## Rb3K5O4 (space group P-43m)
DD-r2SCANH with spin-orbit coupling results
theoretical band-gap energy: 4.36 eV

## ScAlSi2O7 (space group C2)
DD-r2SCANH results
lowest direct band-to-band transition energy minus band gap in DD-r2SCANH: 0.06 eV